## Mn-Fe-Co-Pt compound MnFe₉CoPt [P4mm, No. 99], neutral iron monovacancy (V_{Fe}) (site 1 of 6), vs. pure elements, 24 atoms/cell
PET-OMat-S (machine-learned potential) results
formation enthalpy: 1.69 eV